DFT results

- uncharged aqueous species [Zn(NO₃)₂(H₂O)₄], octahedral, singlet, ligand bound by 2 O; ligand, in any protonation state: nitrate: ωB97M-V/SMD//B3LYP-D4 with no outer waters intrinsic atomic orbital charge on Zn 1.57 e, mean intrinsic atomic orbital charge per NO3 ligand -0.86 e, mean intrinsic atomic orbital charge per water ligand 0.04 e, intrinsic atomic orbital charge on the most positive H 0.435 e
- [Zn(C₂H₃O₃)(H₂O)₄]⁺(aq), octahedral, singlet, ligand bound by 1 alcohol OH and 1 carboxyl O, protonated at coordinated alcohol O; ligand, in any protonation state: glycolate: ωB97M-V/SMD//B3LYP-D4 with no outer waters intrinsic atomic orbital charge on Zn 1.57 e, intrinsic atomic orbital charge on the glycolate ligand -0.84 e, mean intrinsic atomic orbital charge per water ligand 0.07 e, intrinsic atomic orbital charge on the most positive H 0.437 e
- uncharged aqueous species [Zn(HCO₃)(OH)(H₂O)₃], trigonal bipyramidal, singlet, ligand bound by 1 O, protonated at O; ligand, in any protonation state: carbonate: ωB97M-V/SMD//B3LYP-D4 with no outer waters intrinsic atomic orbital charge on Zn 1.55 e, intrinsic atomic orbital charge on the carbonate ligand -0.8 e, mean intrinsic atomic orbital charge per water ligand 0.03 e, intrinsic atomic orbital charge on the hydroxide ligand -0.84 e, intrinsic atomic orbital charge on the most positive H 0.436 e